Simulation summary

## Ta₄WMn (P4/mmm)
r2SCAN meta-GGA results
colour CIELAB (L*): 80
colour CIELAB (a*): -1
colour CIELAB (b*): 1
colour CIELAB (C*): 1